DFT results

We ran HSE06 on r²SCAN geometries on a Zn atom (bonded to 4 O; 3.49 Å from the defect) at an O vacancy (charge 0; the missing O was bonded to 1 Ga and 2 Zn; nearest metals Ga at 1.5 Å, Zn at 1.6 Å, Zn at 2.0 Å, Zn at 3.5 Å and Zn at 3.6 Å) in amorphous In-Ga-Zn oxide (In:Ga:Zn = 1:1:2) (remark: such values missed their lab check; a learned potential made the glass; the sign means little, as η is near 1) and found that its ⁶⁷Zn NQCC (C_Q) is 23.9 MHz. When a Zn atom (neighbours O at 2.09, 2.11, 2.11 and 2.28 Å; H at 1.61 Å; nearest metal Zn at 2.75 Å; 1.61 Å from the defect) at interstitial H (charge -1; as H on metal; nearest metals Zn at 1.6 Å, Zn at 1.8 Å, In at 2.7 Å, In at 2.7 Å and Zn at 3.2 Å) in amorphous InGaZnO4 (a-InGaZnO4) is calculated with HSE06 on r²SCAN geometries (remark: such values missed their lab check; a learned potential made the glass; usually not the lowest form at this charge; includes a lasting rearrangement of the glass), the ⁶⁷Zn NQCC (C_Q) is -13.1 MHz and the η (EFG) is 0.59.